Computed values

GGA-PBEsol predicts that a (100)-oriented Cu3Ti-type SnCu3 surface (4.3 Å thick film) has an E_vac − EF of 4.59 eV. HSE gives the point defect Ga_Sn (4-fold site) in SnSi2CGe2 (P3m1, no. 156) (Ga doping level: 16.7%) (remark: doubtful) a net spin magnetisation per cell of 0.500 μ_B and a largest on-site spin moment of 0.055 μ_B. r²SCAN predicts that BaSrCl4 (P4/mmm) (remark: doubtful: it includes the strain energy of another functional's geometry) has a formation energy from the elements of -2.85 eV per atom. LDA predicts that a two-dimensional crystal of ordered GeS0.5Se0.5 (P2_1/m, no. 11) (layer count 3) has an electron affinity (EA) of 3.90 eV. revPBE predicts that the point defect Au_Ni in Ni3Si (R-3m, no. 166) (16.7% Au doping, +1.2% biaxial strain in the (111) plane) has a DOS near EF (about ±0.4 eV) of 0.503 states/eV per atom. MACE-MPA-0 (machine-learned potential) predicts that Sn2ZrSrBa2O9 (P3m1, no. 156) has a G_VRH of 82.31 GPa, a Hill Young's modulus EH of 205.8 GPa, a maximum zone-centre vibrational frequency of the computational cell of 733.9 cm^-1 and a mixing energy relative to Ba2SrZr3O9 and Ba2SrSn3O9 in the P-3m1 structure of -13.91 meV atom⁻¹. GGA-PBEsol predicts that a (001)-oriented SnAgAu2 surface (Cmcm, no. 63) (9.9 Å thick film) has an average nearest-neighbor distance of 2.890 Å, a z_max − z_min of the slab's atomic positions of 7.368 Å and a shortest interatomic distance of 2.873 Å. rev-vdW-DF2 predicts that ZrSiO4 (Pmc2_1, no. 26) has an electron band mass of 1.47 m0. SevenNet-l3i5 (machine-learned potential) gives the point defect V_I^0 in ScBaO2I (Cmcm, no. 63) (vs. pure elements, 30 atoms/cell) a formation enthalpy of 1.97 eV. GGA-PBEsol predicts that SnPbSTe (R3m, no. 160) has a V/N of 28.0 Å³/atom. r2SCAN+rVV10 predicts that Th3Rh3AlGa2 (Amm2) (remark: doubtful: it includes the strain energy of another functional's geometry) has a mixing energy relative to ThRhAl and ThRhGa in the P-62m structure of -2.971 meV atom⁻¹. LAK predicts that a two-dimensional crystal of ordered W0.5Mo0.5O3 (Pm, no. 6) (1L) (remark: doubtful: it includes the strain energy of another functional's geometry) has a formation energy from the elements of -2.22 eV per atom. PET-OMAD-S+D3(BJ) (machine-learned potential) predicts that a (010)-oriented AlGa2As3 surface (Imm2, no. 44) (12.1 Å thick film) has a surface energy of 0.92 J m⁻². optB88-vdW predicts that YLaB6C6 (R3m, no. 160) (remark: doubtful: it includes the strain energy of another functional's geometry) has a formation energy from the elements of -0.15 eV per atom. GGA-PBEsol gives PdAsP (Cc, no. 9) a formation energy from the elements of -0.32 eV per atom. vdW-DF2 gives the point defect Sb_W in ordered W0.25Mo0.75S2 (P-6m2, no. 187) (1 out of 4) (remark: doubtful: the moment doesn't fit the electron count, so bands are partly filled on this k-mesh) a net spin magnetisation per cell of 0.888 μ_B and a largest on-site spin moment of 0.176 μ_B. r2SCAN+D4 predicts that a two-dimensional crystal of ordered In0.5Ga0.5S (P6_3mc, no. 186) (layer count 2) has a cleavage energy of 0.24 J m⁻². LAK gives the point defect In_Si (site 1 of 4) in ordered Ge0.5Si2Sn0.5C2 (Cm, no. 8) (1 out of 12) (remark: doubtful) a DOS near EF (about ±0.4 eV) of 0.034 states/eV per atom. WC predicts that GaSc3O6 (R3, no. 146) (remark: doubtful: it includes the strain energy of another functional's geometry) has a formation energy from the elements of -3.34 eV per atom. r²SCAN predicts that AlSc4LaN6 (C2/m, no. 12) has a V/N of 12.2 Å³/atom. GGA-PBE predicts that ordered Mg0.5Cd0.25Zn0.25O (P3m1, no. 156) has a calculated largest energy gap near the Fermi level of 0.756 eV and a calculated HOMO-LUMO energy gap ΔEHL of 0.756 eV. GGA-PBEsol predicts that a (11-20)-oriented ordered Sc0.5Al0.5N surface (R-3m, no. 166) (4.5 Å thick film) has an E_vac − EF of 3.70 eV. LDA gives P substituting for Si (site 2 of 7) in SnGe4Si7 (Cm) (3.57% P) a calculated HOMO-LUMO energy gap ΔEHL of 0.000 eV. GGA-PBEsol predicts that a (110)-oriented AlFe surface (Pm-3m, no. 221) (10.1 Å thick film) has a net magnetic moment μ of 0.60 μB per atom. r²SCAN gives a (010)-oriented ZrO2 surface (Pnma, no. 62) (4.0 Å thick film) a valence band maximum below the vacuum level of 7.68 eV. LDA predicts that a two-dimensional crystal of WSSe (R3m, no. 160) (layer count 3) (remark: doubtful) has a valence band maximum below the vacuum level of 5.52 eV. MACE-MPA-0 (machine-learned potential) gives a neutral P-on-As antisite (site 2 of 4) in Al4PAs3 (Cm) (32-atom cell, from the pure elements) a formation enthalpy of -0.24 eV. HSE06@PBE gives Sn2Ge3Si3 (P1) a calculated largest energy gap near the Fermi level of 0.703 eV and a calculated HOMO-LUMO energy gap ΔEHL of 0.703 eV. GGA-PBE gives a neutral Si vacancy (site 2 of 2) in NbTi3Si4 (Pmmm) (under -1.2% of biaxial strain in the (001) plane (on the ordered crystal's own axes), 32-atom cell, from the pure elements) (remark: doubtful: it includes the strain energy of another functional's geometry) a formation enthalpy of 1.78 eV. r²SCAN predicts that ordered Ta0.5Nb0.5C (C2, no. 5) has a DOS near EF (about ±0.4 eV) of 0.542 states/eV per atom. BLYP gives a (11-20)-oriented MoHfN2 surface (P-6m2, no. 187) (8.9 Å thick film) a DOS near EF (about ±0.2 eV) of 0.635 states/eV per atom. r2SCAN+D3(BJ) gives a two-dimensional crystal of BiSb3Se3Te3 (Cm, no. 8) (layer count 2) a cleavage energy of 0.33 J m⁻².